{"compound": "barium platinate", "space_group": "P63mc", "method": "r2SCAN meta-GGA", "strongest infrared line [cm-1]": 480, "strongest infrared line's intensity [km/mol]": 1283, "total infrared intensity [km/mol]": 2420, "highest polar longitudinal frequency [cm-1]": 628}